C4Si (R3m); mTASK; computed bandgap energy: 1.96 eV
matlockite-type BaFCl; LDA+SOC; computed minimum direct band gap: 5.048 eV
Fr3HI2 (P-3m1); HSE06+BSE; ground-state direct-exciton binding energy: 0.940 eV; E_opt (first bright exciton): 2.808 eV; n_BSE(589 nm): 2.012
TaNbW6 (Amm2); PET-OMAD-S (machine-learned potential); ΔE_f: -0.05 eV per atom
W4Mo3 (I4/mmm), +1% uniaxial strain along [110]; r2SCAN+rVV10 (remark: doubtful); density of states within about 0.2 eV of the Fermi energy: 0.441 states/eV per atom
Ta4Nb7 (P-1), at 6 GPa; DFT (r2SCAN); a-axis lattice constant: 2.840 angstrom; unit-cell edge length b: 7.116 angstrom; cell length c: 9.670 angstrom; ρ_calc: 11.86 g/cm3; average nearest-neighbor distance: 2.810 angstrom; minimum distance from Ta to its nearest neighbors: 2.812 angstrom
Sn4C3O (Cmmm); SevenNet-0 (machine-learned potential) (remark: doubtful: it relaxed to a cell whose proportions differ from the given one's by over 8%); cell volume per atom: 14.9 Å³/atom
SrFe2O6 (P-31m); DFT-PBEsol (remark: not the ground state); a-axis lattice constant: 4.880 angstrom; cell length c: 5.393 angstrom; ρ_calc: 4.409 g/cm3; average nearest-neighbor distance: 1.918 angstrom
B2 TiRu (Pm-3m); DFT-PBEsol; density of states within about 0.2 eV of the Fermi energy: 0.263 states/eV per atom; mean Fermi speed: 6.892 10⁵ m/s; VRH shear modulus G: 117.2 GPa; E_VRH: 301.6 GPa; stiffness matrix element C11: 452.4 GPa; stiffness matrix element C12: 126.4 GPa
KReF6 (Fm-3m); DFT-PBEsol (remark: without LO-TO splitting); ω_max(Γ): 678 cm^-1
Zr3Ru3Si2Ge (P-62m), P-62m order with 42% unlike pairs; DFT (r2SCAN); density of states within about 0.4 eV of the Fermi energy: 0.455 states/eV per atom; relative energy vs. the P-62m ordering with 50% heteroatomic pairs: -52.81 meV per atom
Se (R-3m), at 8 GPa; rVV10; a-axis lattice constant: 3.255 angstrom; cell length c: 14.54 angstrom; ρ_calc: 5.896 g/cm3; average nearest-neighbor distance: 2.211 angstrom; minimum pair distance r_min around Se sites: 2.211 angstrom; vs measured: Se (hexagonal, P3121) at ambient pressure: density = 4.819 g/cm³ (293 K)
C6H2Br4 (P21/c), on the lattice of C6H2Cl4; DD-RSH-CAM; computed bandgap energy: 5.25 eV
Sc2HfZr2Co2 (P1), -2% uniaxial strain along [100]; DFT-PBEsol; density of states within about 0.4 eV of the Fermi energy: 1.127 states/eV per atom; E_strain: 2.256 meV per atom; uniaxial stress (tension positive): -1.904 GPa
Pb4CdS5 (I4); rMGGAC; computed minimum direct band gap: 1.391 eV
Ba3SrW2O6F8 (P1); DFT (r2SCAN); cell volume per atom: 15.3 Å³/atom
C12H11Cl3CoN6 (P-1), at 1 GPa; optB86b-vdW; magnetic moment per atom: 0.09 μB per atom
LuCuCoP2 (I-4m2); mBEEF; density of states within about 0.2 eV of the Fermi energy: 0.279 states/eV per atom
MoRu12 (Im-3), +0.75% biaxial strain in the (001) plane; DFT (r2SCAN); computed bandgap energy: 0.00 eV
FeCoPdMn (I-4m2); RPA@PBEsol (remark: doubtful: it includes the strain energy of another functional's geometry); ΔE_f: -0.03 eV per atom
CdHgSe2 (R-3m); hybrid DFT (HSE06) (remark: doubtful: it includes the strain energy of another functional's geometry); ΔE vs. P4/mmm order: 19.54 meV per atom
CaS2C2O6Cl6 (R-3); HSE06+BSE; ground-state direct-exciton binding energy: 2.255 eV; E_opt (first bright exciton): 5.473 eV; n_BSE(589 nm): 1.784
HfZr3S6Se2 (R-3m); DFT (r2SCAN); ΔE_f: -1.75 eV per atom
LaAuCuGa2 (P4/nmm), +1% biaxial strain in the (001) plane, other dimensions held; OFR2; computed bandgap energy: 0.00 eV
In3GaAs3Bi (P4/mmm); DFT (r2SCAN); ΔE_f: 0.01 eV per atom
Au3Cu (P21/m); EAM (force field); energy relative to the Pmmn phase: -1.20 meV per atom
Be2SSe (I-42d), -3% biaxial strain in the (100) plane, other dimensions held; TASK (remark: doubtful); conduction-band effective mass: 0.34 m_0
Bi2Se3S (Cm); rVV10; cell volume per atom: 28.0 Å³/atom
Fe2Ru9Ag (P4/mmm); DFT-PBEsol; cell volume per atom: 13.1 Å³/atom
C5H4N2O2 (P21/m); r2SCAN+D3(BJ)-ATM (remark: doubtful); conduction-band effective mass: 3.03 m_0
C10H11NTe (P-1), at 4 GPa; DFT (LDA) (remark: doubtful); conduction-band effective mass: 2.53 m_0
ZrTiO4 (I41md); DFT-PBEsol; cell volume per atom: 11.5 Å³/atom